Simulation summary

At the HSE06 level, a (001) slab of Pd4Ag intermetallic (space group Immm, #71) (6.9 Å thick film) (remark: doubtful: it includes the strain energy of another functional's geometry) shows a surface energy γ of 1.57 J m⁻².
In the lab, bulk ScCo2 (MgCu2 type, Fd-3m) shows a band gap of 0 eV (a metal, no gap). According to r²SCAN, a (10-10) slab of ScCo2 intermetallic (space group P63/mmc, #194) (8.2 Å thick film) has a computed electronic band gap of 0.00 eV.
At the PET-MAD-S 1.6 (machine-learned potential) level, Ti2VSi2 (space group P4/mbm) shows an atomic volume of 14.5 A^3/atom.
According to r²SCAN, a neutral vacancy on the C sublattice (V_C) (site 2 of 3) in Hf8C5N3 (space group R-3m, #166) (32 atoms/cell) has an average outward relaxation of the first-neighbor shell around the defect of 0.049 Å and a maximum change in position of a host atom of 0.050 Å.
At the mBEEF level, Ta substituting for Sn in rock-salt SnTe (space group Fm-3m) (1 in 16) shows a computed HOMO-LUMO gap of 0.000 eV.
At the optB88-vdW level, the (100) La2GeS5 surface (space group Pbam, #55) (7.7 Å thick film) shows an ionization potential (IP) of 6.22 eV.
At the PET-OMAD-S+D3(BJ) (machine-learned potential) level, a neutral vacancy on the Cd sublattice (V_Cd) (next to 1 S and 3 Te) in Zn3CdSTe3 (space group Pm, #6) (32-atom cell, μ_i = μ_i(pure element)) shows an E_f of 1.98 eV.
Experimentally, CaO (Fm-3m) has an electron affinity of 1 eV. According to r²SCAN, a (10-10) slab of calcium oxide (CaO) (space group P63/mmc, #194) (10.3 Å thick film) has a CBM depth below vacuum of 1.09 eV.
According to PET-MAD-S 1.6 (machine-learned potential), a (110) slab of HfPdCu intermetallic (space group I4mm, #107) (11.9 Å thick film) has a surface energy γ of 1.67 J m⁻².
At the BLYP level, Ti substituting for Nb (site 1 of 2) in Nb3Ni5Sb5 (space group C2) (1 in 6) shows a computed max. energy gap near E_F of 0.477 eV and a computed HOMO-LUMO gap of 0.000 eV.
At the rev-vdW-DF2 level, a neutral vacancy on the Ta sublattice (V_Ta) (site 1 of 3) in MoTa3As3P (space group Cm, #8) (24-atom cell, μ_i = μ_i(pure element)) (remark: doubtful: it includes the strain energy of another functional's geometry) shows an E_f of 2.17 eV.
At the PBEsol level, the (11-20) La2AsTe surface (space group R-3m, #166) (11.0 Å thick film) shows an E_vac − E_F of 2.88 eV.
At the r²SCAN level, F replacing O (F_O) in strontium copper oxide (SrCu7O12) (space group Im-3, #204) (on 1 of 24 sublattice sites) shows an electronic DOS in a window of about ±0.4 eV centered on the Fermi energy of 0.396 states/eV per atom.
At the r2SCAN+D3(BJ) level, Sn substituting for Nb (site 1 of 3) in 4H-NbSe2 (space group P-6m2) (1 in 16) (remark: doubtful: the cells may differ in a second way, such as a distortion that only some of them made, so their differences needn't come from the stated change) shows a substitution energy of 3.51 eV.
According to HISS, SrAg4 intermetallic (space group I4/mmm, #139) has an electronic DOS in a window of about ±0.4 eV centered on the Fermi energy of 0.296 states/eV per atom.
According to r²SCAN, a (110) slab of MnAl intermetallic (space group Pm-3m, #221) (10.3 Å thick film) has a surface energy γ of 1.49 J m⁻².